{"formula": "ordered Hf0.5Ti0.5CuGe2", "sg": "P4mm", "xc": "r2SCAN", "ε_2 at 0.5 eV excluding the intraband (Drude) term": 43, "ε_2 at 0.75 eV excluding the intraband (Drude) term": 28, "ε_2 at 1 eV excluding the intraband (Drude) term": 28, "ε_2 at 1.25 eV excluding the intraband (Drude) term": 38, "ε_2 at 1.5 eV excluding the intraband (Drude) term": 33, "ε_2 at 2 eV excluding the intraband (Drude) term": 25}
{"formula": "In8La", "sg": "I4/mmm", "xc": "r2SCAN", "ε_2 at 3 eV excluding the intraband (Drude) term": 8.6, "ε_2 at 5 eV excluding the intraband (Drude) term": 2.3}
{"formula": "ordered Hf0.4Zr0.6", "sg": "C2/c", "xc": "r2SCAN", "ε_2 at 3 eV excluding the intraband (Drude) term": 18, "ε_2 at 5 eV excluding the intraband (Drude) term": 7.5}
{"formula": "ordered MgHf0.5Ti0.5", "sg": "R3m", "xc": "r2SCAN", "ε_2 at 3 eV excluding the intraband (Drude) term": 10, "ε_2 at 5 eV excluding the intraband (Drude) term": 4.0}
{"formula": "SrPd2Al8", "sg": "C2/m", "xc": "r2SCAN", "ε_2 at 0.5 eV excluding the intraband (Drude) term": 58, "ε_2 at 0.75 eV excluding the intraband (Drude) term": 49, "ε_2 at 1 eV excluding the intraband (Drude) term": 35, "ε_2 at 1.25 eV excluding the intraband (Drude) term": 29, "ε_2 at 1.5 eV excluding the intraband (Drude) term": 27, "ε_2 at 2 eV excluding the intraband (Drude) term": 21}
{"formula": "AlRh4Sc2Zn", "sg": "P4/mmm", "xc": "r2SCAN", "ε_2 at 0.5 eV excluding the intraband (Drude) term": 66, "ε_2 at 0.75 eV excluding the intraband (Drude) term": 30, "ε_2 at 1 eV excluding the intraband (Drude) term": 28, "ε_2 at 1.25 eV excluding the intraband (Drude) term": 34, "ε_2 at 1.5 eV excluding the intraband (Drude) term": 28, "ε_2 at 2 eV excluding the intraband (Drude) term": 16}
{"formula": "InLa2Ni3Si4", "sg": "P-4m2", "xc": "r2SCAN", "ε_2 at 3 eV excluding the intraband (Drude) term": 14, "ε_2 at 5 eV excluding the intraband (Drude) term": 13}
{"formula": "TiAsSe", "sg": "Immm", "xc": "r2SCAN", "ε_2 at 3 eV excluding the intraband (Drude) term": 24, "ε_2 at 5 eV excluding the intraband (Drude) term": 10}
{"formula": "ordered Hf0.5Ti0.5N", "sg": "P4/mmm", "xc": "r2SCAN", "ε_2 at 3 eV excluding the intraband (Drude) term": 1.4, "ε_2 at 5 eV excluding the intraband (Drude) term": 5.1}
{"formula": "La2ScAg3", "sg": "P4/mmm", "xc": "r2SCAN", "ε_2 at 3 eV excluding the intraband (Drude) term": 7.7, "ε_2 at 5 eV excluding the intraband (Drude) term": 5.2}
{"formula": "PdTaTi2", "sg": "P4/mmm", "xc": "r2SCAN", "ε_2 at 0.5 eV excluding the intraband (Drude) term": 59, "ε_2 at 0.75 eV excluding the intraband (Drude) term": 59, "ε_2 at 1 eV excluding the intraband (Drude) term": 42, "ε_2 at 1.25 eV excluding the intraband (Drude) term": 36, "ε_2 at 1.5 eV excluding the intraband (Drude) term": 31, "ε_2 at 2 eV excluding the intraband (Drude) term": 20}
{"formula": "RhSbSe", "sg": "Pmn21", "xc": "r2SCAN", "ε_2 at 0.5 eV excluding the intraband (Drude) term": 0.02, "ε_2 at 0.75 eV excluding the intraband (Drude) term": 0.40, "ε_2 at 1 eV excluding the intraband (Drude) term": 1.4, "ε_2 at 1.25 eV excluding the intraband (Drude) term": 3.5, "ε_2 at 1.5 eV excluding the intraband (Drude) term": 10, "ε_2 at 2 eV excluding the intraband (Drude) term": 19}
{"formula": "CaLaIn2", "sg": "P4/mmm", "xc": "r2SCAN", "ε_2 at 0.5 eV excluding the intraband (Drude) term": 50, "ε_2 at 0.75 eV excluding the intraband (Drude) term": 12, "ε_2 at 1 eV excluding the intraband (Drude) term": 21, "ε_2 at 1.25 eV excluding the intraband (Drude) term": 27, "ε_2 at 1.5 eV excluding the intraband (Drude) term": 28, "ε_2 at 2 eV excluding the intraband (Drude) term": 22}
{"formula": "AlDy", "sg": "Pbcm", "xc": "r2SCAN", "ε_2 at 3 eV excluding the intraband (Drude) term": 13, "ε_2 at 5 eV excluding the intraband (Drude) term": 8.0}
{"formula": "pyrite-type N2Pd", "xc": "r2SCAN", "ε_2 at 0.5 eV excluding the intraband (Drude) term": 158, "ε_2 at 0.75 eV excluding the intraband (Drude) term": 102, "ε_2 at 1 eV excluding the intraband (Drude) term": 64, "ε_2 at 1.25 eV excluding the intraband (Drude) term": 34, "ε_2 at 1.5 eV excluding the intraband (Drude) term": 16, "ε_2 at 2 eV excluding the intraband (Drude) term": 10}
{"formula": "AuBi2Rh2", "sg": "P4/mbm", "xc": "r2SCAN", "ε_2 at 3 eV excluding the intraband (Drude) term": 19, "ε_2 at 5 eV excluding the intraband (Drude) term": 9.5}